Calculated properties

- trigonal Al2In2NP3(11-20) slab (space group P3m1), 3.8 Å thick film: HSE12s computed smallest direct gap 3.015 eV
- CdZn2S3 (space group Cc), (010) surface, 5.9 Å film: DFT (r2SCAN) computed smallest direct gap 2.532 eV
- monoclinic AsCa2GaGe (space group P21/m): HSE12 computed smallest direct gap 1.188 eV
- monoclinic S5Se5Sn4Ti (space group Cm), free-standing 2D crystal, 1 layer thick: HSE03 computed smallest direct gap 1.239 eV
- orthorhombic CLiNS(010) slab (space group Pnma), 9.1 Å thick film: N12-SX computed smallest direct gap 5.202 eV
- Fr5Br2I3 (space group C2/m): hybrid DFT (HSE06) computed smallest direct gap 4.473 eV
- In3Ga2As3Sb2 (space group Imm2), (100) surface, 6.5 Å film: hybrid DFT (HSE06) computed smallest direct gap 0.890 eV
- monoclinic Br4I2K2Ti (space group C2/m): hybrid DFT (HSE06) computed smallest direct gap 2.483 eV, hole mass (harmonic mean over directions) 1.507 m_e